DFT results

PBEsol on r²SCAN+rVV10 geometries run on TiO2 in the anatase structure with Ti-site substitution of 4 Zr per 8 f.u., P21, one SQS, σ_ij = 0, ideal anatase frame with a ≤ b (remark: not checked against measurements) finished: site-averaged aa component of the Zr Born effective charge tensor = 5.71 e, mean Zr BEC along b = 5.71 e, site-averaged BEC of Zr along c = 5.47 e, site-averaged aa component of the Ti Born effective charge tensor = 6.09 e, mean Ti BEC along b = 6.09 e, site-averaged BEC of Ti along c = 5.12 e